formula & space group & system & functional & result \\
\hline
tetragonal TaNbWMo & I4/mmm & -1.5% (001) biaxial strain & LDA & mean atomic volume 15.8 Å^3/atom \\
trigonal Au2Al3 & P-3m1 & - & r2SCAN & E_form -0.37 eV per atom \\
MgZn3Se2Te2 & P3m1 & - & SevenNet-0 (machine-learned potential) & frequency of the lowest Γ-point optical mode (negative values denote imaginary frequencies) 32.51 cm^-1 \\
monoclinic Ba4RhAsBrCl & P2/m & - & r2SCAN+D3(BJ) & mean atomic volume 35.2 Å^3/atom \\